DFT results

Task: estimate the r2SCAN ΔSCF on r2SCAN+rVV10 geometries result for a surface Mo atom (bonded to 10 Mo, and to Cl and W of the adsorbate; level with the adsorbate-free surface's top heavy atom; one of 2 alike) beside intact adsorbed WCl5 on clean Mo(110) surface (surface coverage 0.89 nm⁻²) (remark: its lab check passed, but had no case like this; at best metastable, as a reacted form is lower).
Answer: Mo 3d5/2 core-level binding energy (CLBE, Fermi-level reference, aligned to one measured peak) 227.60 eV, molybdenum 3d5/2 core-electron binding energy shift (ΔCEBE) from the same level in the substrate -0.30 eV, initial-state term of ΔEB(Mo 3d5/2) relative to the substrate line -0.28 eV and ΔBE_final(Mo 3d5/2) vs. substrate peak -0.02 eV

Task: estimate the r2SCAN ΔSCF on r2SCAN+rVV10 geometries result for a Mo atom (bonded to O and 4 Cl, and to O of the surface) of intact adsorbed MoOCl4 on bare (-111) surface of monoclinic ZrO2 (surface coverage 0.75 nm⁻²) (remark: its lab check passed, but had no case like this; partly dissociated, with a bond stretched by over 18%; its calibration, in a metal, may not carry over; less sure, as electrons probably drifted into a level that the hole pulls down; functionals disagree widely; less sure for a transition metal in a compound).
Answer: EB(Mo 3d5/2) (adsorbate-free surface E_vac = 0, calibrated to one experimental line) 237.74 eV